First-principles data

## Ca$_2$Au (#12)
DFT (r2SCAN) results
maximum ρλ over the transport axes: 25.2 ×10⁻¹⁶ Ω m²

## Cs2TaSeBr5 (I4mm)
hybrid DFT (HSE06) results
calculated E$_g$ (direct): 2.62 eV
calculated E$_g$ (with SOC): 2.47 eV
calculated spin-orbit-corrected direct band-gap energy: 2.52 eV